Simulation summary

rev-vdW-DF2 gives the Cd₃S₂Se(112̄0) surface in No. 156 (6.4 Å thick) an EA of 4.46 eV.
GGA-PBE predicts that the alpha-cristobalite silicon dioxide(001) surface in No. 96 (5.3 Å thick) has an EA of 4.59 eV. Experiment gives SiO2 (amorphous) an electron affinity of 0.9 eV (300 K, approximate).
r²SCAN+D3(BJ) gives a two-dimensional (2D) nanosheet of Sb₂Se₂Te in No. 160 (3-layer stack) (remark: doubtful) an EA of 4.14 eV.
GGA-PBE predicts that the (11-20) surface of InAlAsSb in P3m1 (13.0 Å film) has an EA of 4.06 eV.
GGA-PBE gives the AlNaK₂As₂(010) surface in No. 72 (22.7 Å thick) an EA of 1.24 eV.
DFT-LDA predicts that a two-dimensional (2D) nanosheet of Ge₂Bi₃SbTe₈ in No. 6 (1 monolayer) has an EA of 4.48 eV.
SCAN gives the PtK₂Si₂(112̄0) surface in No. 164 (5.7 Å thick) an EA of 2.58 eV.
HSE06 hybrid DFT predicts that the (100) surface of rutile TiO2 in P42/mnm (13.9 Å film) has an EA of 4.89 eV. When TiO2 (rutile, P42/mnm) is measured, the electron affinity is 3.9 eV (approximate).
HSE06@PBE predicts that the Ge₂STe(010) surface in No. 8 (6.0 Å thick) has an EA of 4.04 eV.
GGA-PBE gives the BiNaSSe(112̄0) surface in No. 160 (6.2 Å thick) an EA of 3.94 eV.
r2SCAN meta-GGA predicts that the GaIn₂As₂Sb(100) surface in No. 44 (6.5 Å thick) has an EA of 4.47 eV.
PBE+D3(BJ) predicts that a two-dimensional (2D) nanosheet of BiSbTe₃ in No. 160 (3-layer stack) (remark: doubtful) has an EA of 4.45 eV.
HSE06@PBE gives the Cd₂SSe(112̄0) surface in No. 156 (8.4 Å thick) an EA of 3.97 eV.
PBEsol+D3(BJ) gives a two-dimensional (2D) nanosheet of Sb₃GaSeS₃Te₂ in No. 8 (1 monolayer) (remark: doubtful) an EA of 4.96 eV.
DFT-LDA gives the GaInAlPSb₂(110) surface in No. 20 (11.5 Å thick) an EA of 3.89 eV.
DFT-LDA predicts that the Sn₂GeSi(112̄0) surface in No. 160 (d_slab = 4.3 Å, hydrogen termination) has an EA of 3.10 eV.
DFT-LDA predicts that the (11-20) surface of GaAlN2 in P3m1 (7.9 Å film) has an EA of 3.84 eV.
GGA-PBE gives a sheet of Hf3SeS5 in P31m (2 layers) (remark: doubtful) an EA of 5.20 eV.
DFT-LDA gives the GaHgScO₄(112̄0) surface in No. 160 (6.7 Å thick) an EA of 5.00 eV.
PBEsol+D3(BJ) predicts that a two-dimensional (2D) nanosheet of GeSSe in No. 156 (1 monolayer) (remark: doubtful) has an EA of 5.93 eV.
PBEsol+D3(BJ) predicts that the (110) surface of chalcopyrite CdSnAs2 in I-42d (4.3 Å film) has an EA of 4.23 eV. As measured, CdSnAs2 (I-42d) has an electron affinity of 4.9 eV.
PBE+D3(BJ) predicts that the GeSi₂C₂Sn(112̄0) surface in No. 156 (5.2 Å thick) has an EA of 4.52 eV.
PBEsol+D3 gives the (110) surface of AlSb (aluminum antimonide) in No. 216 (8.7 Å thick) an EA of 4.22 eV. In experiments on it, the electron affinity is 3.65 eV (single crystal, (110) face, photoelectric threshold minus gap).
GGA-PBEsol predicts that the Mg₂AsCl(112̄0) surface in No. 160 (10.9 Å thick) has an EA of 3.81 eV.